Computed values

Ir in Fm-3m, cleavage through a sheet of Cr on Ir sites in the (111) plane, 3.91 Cr per nm² or 1 per 4 primitive cells of the plane, neutral cell, cut between atomic planes 2.22 Å apart by PBEsol on rescaled r2SCAN geometries (remark: not checked against measurements) -> Griffith work of fracture after relaxation (both fracture surfaces together) 5.65 J/m²
N diffusion along the Σ5 (001) twist grain boundary in fcc Cu by RPBE (remark: the same calculation in r2SCAN missed its lab check) -> relative energy of substitutional N, referenced to the most stable N state there 0.52 eV, ΔE(N_i) relative to the most stable N state there 0.00 eV
zinc-blende CdTe in F-43m, As on Te's site next to P on Te's site, charge +1, Cs symmetry by RPBE at r2SCAN's lattice -> length of the P–As bond at the defect center in a supercell of 64 lattice sites with single-k-point sampling 2.326 Å
Cl on N's site beside Cl on N's site in free-standing monolayer h-BN by r2SCAN+rVV10+SOC (remark: the same atoms are lower as another defect; such values missed their lab check) -> trap level E<sub>t</sub> − E<sub>v</sub> (−1/0) 4.06 eV, absolute (0/-1) transition level (vacuum level = 0) -1.98 eV